Computed values

Task: estimate the PET-MAD-S 1.6 (machine-learned potential) result for C2NbMo3 in P-3m1.
Answer: E_form -0.24 eV atom⁻¹